Calculated properties

| Formula | Space group | Method | Result |
|---|---|---|---|
| tetragonal Ba4ZrAs4 | P42/nmc, no. 137 | r²SCAN+rVV10 | field gradient Vzz (Ba) -3.82 ×10²¹ V/m²; field gradient's asymmetry (Ba) 0.91; quadrupole coupling size (Ba) 21.8 MHz; highest NQR line (Ba) 12.3 MHz; field gradient Vzz (Zr) 1.39 ×10²¹ V/m²; field gradient's asymmetry (Zr) 0.00 |
| orthorhombic Mn2Ni5Al | Fmmm, no. 69 | r2SCAN | resistivity times mean free path along worst axis 21.8 ×10⁻¹⁶ Ω m² |
| orthorhombic LaAgSn2 | Cmcm, no. 63 | r2SCAN | mean interband ε2 from 800 to 2500 nm 37 |
| orthorhombic silver metagermanate (Ag2GeO3) | Cmc21, no. 36 | r2SCAN | shear modulus 22.4 GPa; Young's modulus 61.3 GPa; Poisson ratio 0.37; density 6.52 g/cm³; hydrostatic bulk modulus 75.5 GPa; universal anisotropy index 1.3 |